crystal; symmetry; system; functional; work function [eV]
(110) Pt2NiHf3 surface; Cmcm, no. 63; no spin; DFT (r2SCAN); 4.21
(100) Pd6K2Si surface; Fm-3m, no. 225; -; DFT (r2SCAN); 2.29